Computed values

Within LDA, WMo3N4 (P-3m1, No. 164) is found to have an average volume per atom of 9.7 Å³/atom.

Within HSE06+D3(BJ), Hf2TiSe6 (R-3, No. 148) (+1.5% isotropic strain within the (0001) plane) is found to have a calculated VBM–CBM gap of 0.48 eV.

MoGeO2 (C2/m) (-3% biaxial strain in the (010) plane) was studied in PBEsol, where its wavenumber of the lowest-lying optical phonon at the Brillouin zone centre (negative if imaginary) equals 61.45 1/cm.

Within PBEsol, PbSn2S2Se (Cmc2_1, No. 36) is found to have a formation energy of -0.48 eV per atom.

Within PBEsol, V2Pd2C (R-3m) is found to have a bulk elastic modulus of 215 GPa.

Within PET-OMat-S (machine-learned potential), B2PAs (P-4m2) (at 16 GPa) is found to have an average volume per atom of 11.7 Å³/atom.

SrGa2S4 (I422) was studied in PBEsol, where its m_e* equals 0.41 m_e.

wurtzite CdSe (P63mc) was studied in LDA+SOC, where its calculated VBM–CBM gap equals 0.24 eV. In experiments on it, the band gap is 1.74 eV (hexagonal).

YCN2F (Cmcm, No. 63) was studied in r²SCAN (remark: without LO-TO splitting), where its highest Γ-point phonon frequency equals 2135 1/cm.

Within PBEsol, TiRhGe (P-62m) is found to have an average volume per atom of 14.8 Å³/atom.

Sn2Ge2SSe3 (R3m) (-0.75% uniaxial strain along [11-20]) was studied in MACE-MPA-0 (machine-learned potential), where its wavenumber of the lowest-lying optical phonon at the Brillouin zone centre (negative if imaginary) equals 40.21 1/cm.

Within HSE06, MgLaNi2Ge2 (P-3m1, No. 164) is found to have a mean density of states in a window of roughly ±0.2 eV centred on E_F of 0.471 states/eV per atom.